Calculated properties

According to LAK on r2SCAN geometries, an In atom (bonded to 5 O; to 6 O without the defect; 2.37 Å from the defect) at an O vacancy (charge +2; the missing O was bonded to 2 In and 2 Zn; nearest metals In at 2.4 Å, Zn at 2.4 Å, In at 2.4 Å, Zn at 2.5 Å and Zn at 3.2 Å) in melt-quenched amorphous InGaZnO4 (quench rate 270 K/ps) (remark: such values missed their lab check, which had only other elements; a learned potential made the glass; the sign means little, as η is near 1) has a ¹¹⁵In quadrupolar coupling constant C_Q of 187 MHz.
According to harmonic transition-state theory on r2SCAN+rVV10//rev-vdW-DF2, the reaction Ti(CH3NCH2)(N(CH3)2)2(Cp)* → Ti(N(CH3)2)2(Cp)* + CH3NCH2* on N/Ti-terminated TiN(100) (remark: the same calculation in rev-vdW-DF2 missed its lab check on barriers) has a lg(k_fwd/s⁻¹) at 200 °C of -4.2, a lg(k_fwd/s⁻¹) at 300 °C of -1.0, a lg(k_fwd/s⁻¹) at 400 °C of 1.2 and a base-10 logarithm of the per-site reverse rate constant in s⁻¹ at 300 °C and unit coverages of -2.0.
At the HSE06-D3(BJ)//r2SCAN+rVV10 level, the reaction O-Hf(C5H5)(NMe2)2* + H → O-Hf(C5H5)(NMe2)(NMeCH2)* + H2 (hydrogen abstraction by a radical; following O-H* + HfCp(NMe2)3 → O-Hf(C5H5)(NMe2)2* + HNMe2; the grafted Hf is bonded to one O of the surface) on OH-terminated α-cristobalite SiO2(101), 4.9 single SiOH/nm² (periodic surface cell, 1.63 nm²) (remark: not checked against measurements) shows a transition-state energy relative to the adsorbed state of 0.03 eV, an ETS relative to separated reactants of 0.09 eV, a reverse barrier from the adsorbed products of 0.66 eV and an effective energy barrier including the desorption step (largest climb from any state to any later state) of 0.09 eV.
According to HSE06 on r2SCAN+rVV10 geometries, t-ZrO2 (space group P42/nmc) with 6.25% Si on cation sites and 3.12% uncompensated V_O per O site (0 GPa, Zr30Si2O62 quasirandom supercell, single configuration) (remark: the same calculation in r2SCAN+rVV10 missed its lab check) has a total energy relative to the ferroelectric orthorhombic phase (Pca21) of -20.1 meV per formula unit.
At the ωB97M-V//ωB97X-D3(BJ) level, the reaction TaH2F3(g) → TaHF3(g) + H(g) (remark: not checked against measurements) shows an energy required to break the bond at T = 0 K of 2.78 eV.
According to ωB97M-V//ωB97X-D3(BJ), the gas-phase dissociative ionization e⁻ + InH3(NCMe) → InH2(NCMe) + H⁺ + 2 e⁻ (NCMe: acetonitrile) (remark: not checked against measurements) has a 0 K thermochemical threshold energy of 16.62 eV.
According to r2SCAN+rVV10, Ga-doped polar orthorhombic ZrO2 (Pca2₁) with Ga on 12.5% of cation sites and charge-compensating vacancies on 3.12% of O sites ((001) growth plane, 0% biaxial strain, disorder represented by a single quasi-random Zr28Ga4O62 supercell) (remark: the polar phase is strongly distorted) has a density of 5.894 g/cm^3 and an ω_eff of the polar phonons of 246 1/cm.
At the DD-RSH-CAM level, Ge on P's site in zinc-blende AlP (space group F-43m) (remark: this method missed its lab check) shows a maximum stable charge state of 1 e and a lowest stable defect charge state of -1 e.
At the HSE06 on r2SCAN geometries level, a Ga atom (bonded to 4 O; 3.33 Å from the defect) at interstitial H (charge +1; as a hydroxyl; nearest metals Ga at 2.3 Å, Ga at 2.5 Å, In at 2.7 Å, In at 3.1 Å and In at 3.3 Å) in amorphous In-Ga oxide (In:Ga = 2:1) (remark: such values missed their lab check; a learned potential made the glass; includes a lasting rearrangement of the glass) shows a ⁷¹Ga quadrupolar coupling constant C_Q of 18.8 MHz.
According to RPBE//rev-vdW-DF2, AlH2Cl/Mo(110) (remark: the same calculation in rev-vdW-DF2 missed its lab check on binding energies; some starts fell apart, so it may be short-lived) has a harmonic Gibbs free energy of adsorption at 10 Pa and 200 °C of -1.33 eV, a harmonic Gibbs free energy of adsorption at 10 Pa and 300 °C of -1.08 eV and a harmonic Gibbs free energy of adsorption at 10 Pa and 400 °C of -0.84 eV.
At the HSE06 on r2SCAN geometries level, substitutional Mg on the Si site at the interstitial-type Frank partial dislocation in Si (space group Fd-3m, cubic) (Burgers vector 1/3⟨111⟩, line along ⟨110⟩, fault plane (111), core structure: 5/7 ring, with every atom fourfold, one defect per 15.4 Å of line) (remark: the same calculation in r2SCAN missed its lab check) shows a defect–dislocation interaction energy, attraction counted as positive, Fermi energy 0.19 eV above the valence band edge of 2.80 eV and a defect–dislocation interaction energy, attraction counted as positive, Fermi energy 0.8 eV above the valence band edge of 2.50 eV.
At the r²SCAN level, the Pt atom at the [1-210]-axis symmetric tilt grain boundary on the (10-12) plane of hcp Ru (substituted for the most compressed Ru atom, one solute atom per 0.69 nm² of grain boundary) (remark: this method missed its lab check) shows an energy of the segregated solute minus that of the solute on a substitutional site in bulk Ru of 0.10 eV.
According to RPBE ΔSCF on r2SCAN+rVV10 geometries, a C atom (bonded to 3 H and O) of intact adsorbed MeOH on bare Rh(111) surface (1.01 nm⁻² coverage) has a C 1s BE (vs. EF, one-point calibration to experiment) of 286.09 eV.
At the r²SCAN level, the (111) superlattice intrinsic stacking fault in Al3Sc (space group Pm-3m, cubic) (R = 1/3[-1-12], strain along the fault normal ε = −3%, incl. work against the constant normal stress) (remark: this method missed its lab check) shows a fault energy per unit area of 160 mJ/m².
At the ωB97X-D3(BJ) level, the formation of WF5 and CH3F from WF6 and CH3 via gas-phase abstraction shows an activation entropy ΔS‡ at 298 K and 1 bar for the doublet pathway from isolated reactants of -99.3 J/(mol K) and a zero-point energy correction to the activation enthalpy from separated reactants (doublet pathway) of 9.7 kJ mol⁻¹.
At the HSE06 on r2SCAN geometries level, an H atom (neighbours Zn at 1.69 Å (which has 3 O), In at 1.87 Å (4 O); nearest O at 2.66 and 2.79 Å) at an O vacancy holding one H (charge +1; as H on metal; the missing O was bonded to 2 In and 2 Zn; nearest metals Zn at 1.8 Å, In at 2.2 Å, In at 2.4 Å, Zn at 2.6 Å and Zn at 3.0 Å) in amorphous In-Zn oxide (In:Zn = 1:3) (remark: such values missed their lab check, which had only other elements; a learned potential made the glass) shows a ²H quadrupolar coupling constant (C_Q) of 0.071 MHz and a η (EFG) of 0.28.
According to B2GP-PLYP-D3(BJ)//ωB97X-D3(BJ), the gas-phase reaction e + WOF4(AsH3) → WF4(AsH3) + O⁺ + 2e (remark: not checked against measurements) has a 0 K thermochemical threshold energy of 21.08 eV.
According to HISS, the V_O-2H complex in a-InZnO with In:Zn = 1:1 (average over sites) (remark: a learned potential made the glass; not checked against measurements; a larger cell would probably lower r2SCAN's barrier at most sites) has a H2 formation barrier from two metal-bound H (lowest single hop, charge state 0) of 1.37 eV and a lowest energy barrier for converting two metal-bonded hydrogen atoms into one metal-bonded hydrogen and a hydroxyl group in a single hop (charge state 0) of 1.21 eV.
According to r2SCAN+rVV10, the reaction As (adatom) + Sb (top layer) → As (top layer) + Sb (adatom) (incorporation of an adatom) on clean Sb-terminated Si(001)-(2×1) (periodic surface cell, 2.36 nm²) (remark: not checked against measurements) has an energy change on incorporation (negative if favorable) of -0.52 eV.
According to optB88-vdW//rev-vdW-DF2, the formation of MoO2N* and HBr* from MoO2NBr* and H* on the (001) facet of β-Mo2N terminated by both molybdenum and nitrogen (remark: this method puts whole depositions too far uphill) has a reaction energy at infinite separation of the adsorbed species of 1.81 eV.
According to ωB97M-V//ωB97X-D3(BJ), gaseous BH(SiH3) (name: hydrido(silyl)boron) (remark: not checked against measurements) has an adiabatic electron affinity (EA_a) of 1.02 eV.
According to r²SCAN, a Zn atom (bonded to 4 O; to 5 O without the defect; 3.89 Å from the defect) at an O vacancy holding one H (charge -1; as H on metal; the missing O was bonded to 1 Ga and 3 Zn; nearest metals Ga at 1.8 Å, Zn at 1.9 Å, Zn at 2.2 Å, Zn at 2.6 Å and Zn at 3.3 Å) in amorphous In-Ga-Zn oxide (In:Ga:Zn = 1:3:6) (remark: such values missed their lab check; a learned potential made the glass; metals trap two of the electrons, and in HSE06 such forms are almost never as stable as charge +1) has a ⁶⁷Zn NQCC (C_Q) of -16.9 MHz and a η (EFG) of 0.69.
At the LAK on r2SCAN geometries level, an O atom (bonded to 1 In, 1 Ga and 1 Zn; 3.83 Å from the defect) at an O vacancy (charge 0; the missing O was bonded to 2 In and 1 Zn; nearest metals In at 1.6 Å, In at 2.3 Å, Ga at 2.8 Å, Zn at 2.9 Å and Ga at 3.4 Å) in a-In–Ga–Zn–O with cation ratio In:Ga:Zn = 3:2:1 (remark: such values missed their lab check; a learned potential made the glass) shows a ¹⁷O QCC (C_Q) of -4.76 MHz.
According to r²SCAN, a Ga atom (bonded to 5 O; 3.21 Å from the defect) at interstitial H (charge +1; as a hydroxyl; nearest metals Ga at 2.5 Å, In at 2.7 Å, Ga at 2.8 Å, Zn at 2.8 Å and In at 2.9 Å) in a-In–Ga–Zn–O with cation ratio In:Ga:Zn = 2:2:1 (remark: such values missed their lab check; a learned potential made the glass; the sign means little, as η is near 1) has a ⁷¹Ga quadrupolar coupling constant C_Q of 7.9 MHz and a η (EFG) of 0.92.